OH-terminated amorphous Al2O3 (7.2 OH nm⁻²), GaCl3 adsorbed on a full inhibitor layer of aniline (bound by aniline + OH* → C6H6N* + H2O; 4.5 per nm²), 1.11 nm² surface unit cell, gas-phase pressure of 10 Pa by transition-state theory on HSE06-D3(BJ)//r²SCAN+rVV10 (remark: not checked against measurements; one patch of a glass that a learned potential made; the slab has a lower form; with estimated vibrations) -> log10 of the equilibrium site occupancy (fraction of sites) by the intact molecule at 250 °C, neglecting reactions -9.5
clean Pt(111) surface, reaction Ru(acac)2(CO)2 → Ru(acac)2(CO)* + CO* (Ru(acac)2(CO)2 = bis(acetylacetonato)dicarbonylruthenium), cell footprint 1.67 nm² by optB88-vdW//r²SCAN+rVV10 (remark: not checked against measurements; its electronic state is in doubt) -> reaction energy to the adsorbed products, relative to the separated reactants -2.67 eV
amorphous Ta2O5 with 4.7 OH per nm², carrying the product of Ru(PhEt)(Et-chd) → RuC8H12* + C8H10* (and then C8H10 leaves to the gas), reaction Ru(Et-chd)* + H2 → Ru(H2)* + Et-chd (with the co-reactant's H-H bond parted), 1.27 nm² cell, gas at 10 Pa by transition-state theory on optB88-vdW//r²SCAN+rVV10 (remark: not checked against measurements; a barrierless path may exist; a higher saddle may lie on the way; a lower path may exist; includes a rearrangement of the surface; one patch of a glass that a learned potential made; the precursor's own reaction is doubtful; the slab has a lower form) -> log10 of the net turnover frequency in s⁻¹ at 150 °C, neglecting competing reactions -11.8, log10 of the net turnover frequency in s⁻¹ at 250 °C, neglecting competing reactions -9.0, log10 of the net turnover frequency in s⁻¹ at 350 °C, neglecting competing reactions -7.2, log10 of the net turnover frequency in s⁻¹ at 450 °C, neglecting competing reactions -5.8
amorphous WO3 with 4.1 OH per nm² (a model of tungsten's native oxide), carrying the product of O-H* + Ru(dmpd)2 → O-Ru(dmpd)* + Hdmpd, reaction Ru(dmpd)* + H2 → RuH* + Hdmpd, 1.46 nm² surface unit cell, gas-phase pressure of 10 Pa by transition-state theory on r²SCAN+rVV10 (remark: not checked against measurements; one patch of a glass that a learned potential made; the precursor's own reaction is doubtful) -> Arrhenius activation energy Ea with the adsorbed state as initial state, T = 250 °C 0.34 eV, log10 of the prefactor of the reaction from the adsorbed state in s⁻¹ at 250 °C 12.7, log10[k(250 °C)/s⁻¹] for the adsorbed precursor state reacting 9.5, log10 of the rate constant of the reverse reaction in s⁻¹ at 250 °C 11.9, log10(forward TOF / s⁻¹) at 250 °C, without the back reaction 3.4